Simulation summary

SrTaO3 (P4/mbm); DFT-r2SCAN; Ta–O nearest-neighbor distance: 2.02 Å; Sr–O nearest-neighbor distance: 2.71 Å